First-principles data

Crystal, Space group, System, Method, Remark, Overall reaction energy per atom removed [eV]
β-ZrF₄(100) + 1 ZrF₄ unit, -, "reaction Zr* + 4 F* + CH4(g) → ZrF3(CH3)(g) + HF(g) at the added Zr atom (originally bonded to 6 F), 1.54 nm² cell", RPBE//r2SCAN+rVV10, r2SCAN+rVV10 missed its lab check on which materials etch, 2.11
bulk ZnO crystal, P63mc, etch reaction ZnO(s) + 2 Hacnac(g) → Zn(acnac)2(g) + H2O(g) (acnac = 4-iminopent-2-en-2-olate), RPBE//r2SCAN+rVV10, only r2SCAN+rVV10 has a lab check's verdict, 0.00
Cl-terminated (1̄11) surface of monoclinic HfO₂ with 9.2 Cl atoms per nm², -, "reaction Hf* + 4 Cl* + TMEDA(g) → Hf vacancy + HfCl4(TMEDA)(g) (TMEDA = tetramethylethylenediamine) at a top Hf atom (originally bonded to 4 O and 3 Cl), 1.31 nm² cell", RPBE//r2SCAN+rVV10, not checked against measurements; includes the strain of a crowded layer; may include a rearrangement of the surface, -3.05
GaF₃(011̄2) with one added GaF₃ unit, -, "reaction Ga* + 3 F* + Hhfac(g) → GaF2(hfac)(g) + HF(g) at the added Ga atom (originally bonded to 6 F), 2.01 nm² cell", ωB97M-V//r2SCAN+rVV10, r2SCAN+rVV10 missed its lab check on which materials etch, 1.96